Simulation summary

| Crystal | Space group | Method | Result |
|---|---|---|---|
| monoclinic Mg2Sn2AsP3 | C2 | r2SCAN+rVV10 | net spin moment 0.00 Bohr magnetons per atom |
| monoclinic K8Zn4Ge4O15(O2) | P2_1 | r²SCAN | E_f -1.80 eV atom⁻¹ |